Computed values

* Bi1 Pt2 Y2 in P4/mbm, (100) surface plane, 3.9 Å film: HSE06 (remark: doubtful) work function Φ 4.28 eV
* In8N5P3 in Pm, neutral Cu interstitial, 32-atom cell: HSE06 DOS near E_F (about ±0.4 eV) 0.065 states/eV per atom
* F6 Li1 Sc1 Tl2 in Fm-3m, neutral V_Tl center, 40-atom cell, from the pure elements: MACE-MPA-0 (machine-learned potential) defect formation enthalpy ΔH_f 1.71 eV
* La2 Sr1 in I4/mmm, (110) surface plane, 10.6 Å film: AM05 DOS near E_F (about ±0.2 eV) 1.556 states/eV per atom